Simulation summary

## tetragonal titanium trialuminide (space group I4/mmm), cadmium on the titanium site
RPBE on r2SCAN geometries results
remark: not checked against measurements
solution energy (against bulk Cd and bulk Ti): 2.71 eV

## Ni (space group Fm-3m), interstitial Br, ferromagnetic, most stable site, Br taken from Br2 gas
PBEsol on rescaled RPBE geometries results
remark: not checked against measurements; the small cell strains the interstitial, raising its energy
solution energy (without zero-point energy): 6.10 eV
solution energy (with zero-point energy from RPBE): 6.14 eV

## tetragonal Ta4N3 (space group I4/mmm), carbon at an interstitial site, C in its ground-state site, adjacent to 6 Ta, carbon reference state: diamond
r2SCAN+rVV10 on rescaled r2SCAN geometries results
remark: not checked against measurements
solution energy (without zero-point energy): -0.42 eV

## cubic rhodium metal (space group Fm-3m), substitutional potassium dopant
PBEsol on r2SCAN geometries results
remark: not checked against measurements
solution energy (against bulk K): 4.68 eV

## cubic trinickel silicide (space group Pm-3m), hafnium on the silicon site, Δμi ≤ 0 and vacancy E_f ≥ 0 as the only bounds on the rich limits, no limits from other compounds
RPBE on r2SCAN geometries results
remark: not checked against measurements
solution energy (Ni-rich, Hf from bulk Hf): -1.30 eV
solution energy (Si-rich, Hf from bulk Hf): 0.40 eV

## TiSi2O6 with an amorphous structure, one NO molecule, deepest energy well in a single cell, centered 2.92 Å from the closest atom of the undisturbed matrix, with a closest contact of 2.69 Å between N and O
r2SCAN on r2SCAN+rVV10 geometries results
remark: not checked against measurements; a learned potential made the glass; the search can miss sites where the gas takes an electron or reacts
solution energy (from the free gas, negative if bound): -0.15 eV

## cubic RuTi (space group Pm-3m), lanthanum on the ruthenium site
PBEsol on r2SCAN geometries results
remark: not checked against measurements; may not be converged with the cell's size
solution energy (against bulk La and bulk Ru): 5.33 eV

## tetragonal iridium oxide (space group P4_2/mnm), antimony on the iridium site, Δμi ≤ 0 and vacancy E_f ≥ 0 as the only bounds on the rich limits, no limits from other compounds
RPBE on r2SCAN geometries results
remark: not checked against measurements
solution energy (Ir-rich, Sb from bulk Sb): -1.02 eV
solution energy (O-rich, Sb from bulk Sb): -2.84 eV